DFT results

With HSE06 hybrid DFT, we obtain for Al₅N₃O₃ (Pmm2, #25) (remark: without LO-TO splitting) a highest Γ-point phonon frequency of 1034 cm⁻¹.